First-principles data

Calculations on Sb on Ga's site in beta-Ga2O3 (C2/m) (charge +1, spin 1/2, on the Ga site with 6 O at a mean 2.00 Å, about Cs symmetry, nucleus: Sb with 6 O at 2.05 to 2.17 Å, part of the defect and with the most spin) with HSE06 (remark: this charge is never the stable one; the isotropic part lacks core polarization) yield a ¹²¹Sb HFC tensor principal value closest to zero of 16950 MHz, an intermediate-magnitude principal value of the ¹²¹Sb hyperfine tensor of 16959 MHz and a ¹²¹Sb principal hyperfine coupling constant of largest magnitude of 16980 MHz.